Calculated properties

Si, Tc interstitial defect (Tc_i), charge 0, spin 1/2, about D2d symmetry, nucleus: Si with 4 Si at 2.35 to 2.36 Å, 8.17 Å from the atom with the most spin, mean of 8 alike / HSE06 hybrid DFT (remark: sensitive to the k-mesh; the isotropic part lacks core polarization) / principal ²⁹Si hyperfine value (smallest in size): -2.80 MHz / principal ²⁹Si hyperfine value (middle in size): -2.82 MHz / principal ²⁹Si hyperfine value (largest in size): -3.64 MHz
α-quartz O2Si (P3_221), substitutional Fe on the Si site (FeSi), charge -1, spin 5/2, about C2 symmetry, nucleus: Si with 4 O at 1.58 to 1.63 Å, 3.14 Å from the atom with the most spin, mean of 2 alike / HSE06 hybrid DFT (remark: the isotropic part lacks core polarization) / principal ²⁹Si hyperfine value (smallest in size): -4.45 MHz / principal ²⁹Si hyperfine value (middle in size): -4.73 MHz / principal ²⁹Si hyperfine value (largest in size): -6.76 MHz
β-N4Si3, H–H complex (H_i–H_i), charge -1, spin 1/2, about Cs symmetry, nucleus: Si with 4 N at 1.71 to 1.74 Å, 5.58 Å from the atom with the most spin / HSE06 hybrid DFT (remark: this charge is never the stable one; the isotropic part lacks core polarization) / principal ²⁹Si hyperfine value (smallest in size): -10.6 MHz / principal ²⁹Si hyperfine value (middle in size): -10.6 MHz / principal ²⁹Si hyperfine value (largest in size): -12.4 MHz
3C-CSi (F-43m), N interstitial defect (N_i), 3C polytype, charge +2, spin 1/2, about C2v symmetry, nucleus: Si with 3 C at 1.83 to 1.86 Å and 1 N at 1.85 Å, 1.85 Å from the atom with the most spin, mean of 2 alike / HSE06 hybrid DFT (remark: the isotropic part lacks core polarization) / principal ²⁹Si hyperfine value (smallest in size): 10.1 MHz / principal ²⁹Si hyperfine value (middle in size): 10.6 MHz / principal ²⁹Si hyperfine value (largest in size): 10.9 MHz
HfSiO4 (I41/amd), vacancy of O next to interstitial H, charge 0, spin 1/2, about Cs symmetry, nucleus: Si with 4 O at 1.62 Å, 7.27 Å from the atom with the most spin / HSE06 hybrid DFT (remark: this charge is never the stable one; the isotropic part lacks core polarization) / principal ²⁹Si hyperfine value (smallest in size): -13.8 MHz / principal ²⁹Si hyperfine value (middle in size): -13.8 MHz / principal ²⁹Si hyperfine value (largest in size): -16.1 MHz
sinoite (N2OSi2), Si vacancy defect (VSi), charge +1, spin 1/2, about C1 symmetry, nucleus: Si with 1 O at 1.62 Å and 3 N at 1.72 to 1.73 Å, 4.3 Å from the atom with the most spin / HSE06 hybrid DFT (remark: the state is in doubt; the isotropic part lacks core polarization) / principal ²⁹Si hyperfine value (smallest in size): 0.95 MHz / principal ²⁹Si hyperfine value (middle in size): 1.31 MHz / principal ²⁹Si hyperfine value (largest in size): 1.43 MHz
zinc-blende SiGe (F-43m), interstitial Si, an ordered alloy, charge -1, spin 1/2, about C1 symmetry, nucleus: Si with 3 Ge at 2.34 to 2.56 Å and 1 Si at 2.46 Å, part of the defect, 2.55 Å from the atom with the most spin / HSE06 hybrid DFT (remark: the state is in doubt; probably depends on the cell's size; the isotropic part lacks core polarization) / principal ²⁹Si hyperfine value (smallest in size): 3.21 MHz / principal ²⁹Si hyperfine value (middle in size): 4.14 MHz / principal ²⁹Si hyperfine value (largest in size): -53.4 MHz